Simulation summary

According to r2SCAN+rVV10, the reaction C2H3O2* → C2H3O* + O* at a full inhibitor layer of acetic acid (bound by AcOH → C2H3O2* + ½ H2; 7.6 per nm²) on clean (0001) facet of Ru (lateral cell area: 1.57 nm²) (remark: other bonds change too) has a d$_{TS}$(C–O) of the bond cleaved in the reaction of 1.63 Å and a lower limit on the imaginary-mode wavenumber at the TS of 387 cm^-1.